At the rev-vdW-DF2 level, atomic oxygen incorporated interstitially just below the Si-terminated (011) facet of IrSi (axes b < a < c, O adlayer of 10.2 atoms/nm² (8 per cell), minimum-energy site ≤ 2.15 Å deep for the most weakly bound atom, with the rest left on the surface) (remark: the layer reconstructs the surface, and other reconstructions may be lower; a whole plane shifted sideways, so it may depend on the slab's size) shows a frequency ν of the softest of the three localized O modes with the host held fixed of 329 cm⁻¹, a middle of the three vibrational frequencies of O (host atoms fixed) of 597 cm⁻¹ and a vibrational wavenumber of O in the frozen host (highest of its three modes) of 736 cm⁻¹.
According to rev-vdW-DF2, subsurface interstitial O under the Mo/Si-terminated tetragonal MoSi2(110) surface (1.9 O atoms/nm², most stable site 2.15 to 4.3 Å deep) has a frequency ν of the softest of the three localized O modes with the host held fixed of 470 cm⁻¹, a middle of the three vibrational frequencies of O (host atoms fixed) of 478 cm⁻¹ and a vibrational wavenumber of O in the frozen host (highest of its three modes) of 625 cm⁻¹.
At the rev-vdW-DF2 level, interstitial O in the subsurface of Si/Ti-terminated Ti5Si3(0001) (weakest-bound O at 4.2 atoms/nm² (2/cell), most stable subsurface site at depth ≤ 2.15 Å, others still adsorbed) shows a frequency ν of the softest of the three localized O modes with the host held fixed of 395 cm⁻¹, a middle of the three vibrational frequencies of O (host atoms fixed) of 397 cm⁻¹ and a vibrational wavenumber of O in the frozen host (highest of its three modes) of 475 cm⁻¹.